formula & space group & system & theory & remark & result \\
\hline
CdGeZn2O4 & P2/m & - & PBEsol & - & strong-absorption onset (α = 10 μm⁻¹) 2.264 eV; reflectance at 589 nm 26.70 %; n(589 nm) 3.080; extinction coefficient at 589 nm 0.401; n(193 nm) 1.892; extinction coefficient at 193 nm 1.134 \\
AgBC4PN3 & R3m & +2.4% uniaxial strain along [11-20], other dimensions held & PBEsol & doubtful & directionally averaged hole effective mass (harmonic mean) 2.224 m₀ \\
KNaSr2Cl6 & R3 & +0.75% uniaxial deformation along [11-20] & HSEsol & - & theoretical bandgap 6.51 eV \\
ZnS2O7 & P-1 & - & DD-PBE0 & - & theoretical bandgap 9.26 eV \\
MgK2SnS4 & P-42m & using the MgAg2SnS4 cell parameters & HSE06 & - & average electron effective mass 0.35 m₀ \\
Mo3VS2Se6 & P3m1 & - & HSE06 & - & highest spin magnetic moment among all atomic sites 1.576 Bohr magnetons \\
VWB4 & Pmma & - & MACE-MPA-0 (machine-learned potential) & - & bulk elastic modulus 298 GPa \\
Ag2Au5 & R-3m & - & AM05 & - & atomic volume 17.1 Å^3/atom \\